When GeSi3 (space group P3m1) (-2.4% biaxial strain in the (0001) plane) is calculated with Tersoff (force field), the energy relative to the unstrained structure is 15.95 meV per atom and the mean in-plane stress σ_∥ (positive = tensile) is -5.293 GPa.